Task: estimate the r2SCAN+rVV10 result for a loss peak (mostly the antisymmetric C-H stretch of CH3 bonded to N) in the infrared difference spectrum (after less before, reacting groups only, field normal to the surface, 20 cm-1 line width) of the step NMe2* → MeN=CH2* + H* (earlier: NMe2 is adsorbed alone) on pristine Mo(110) slab (1.1 nm² surface cell) (remark: not checked against measurements; the product may have lower forms).
Answer: per-cell reduction in infrared intensity IIR, from peak height as a single-line equivalent 1.9 km/mol